Computed values

SnGe₂Te₃ (P3m1) by DFT (PBEsol) → formation energy from the elements -0.16 eV per atom
Pt₃Al₄ (C2/m) by DFT (PBE) (remark: doubtful: it includes the strain energy of another functional's geometry) → formation energy from the elements -0.72 eV per atom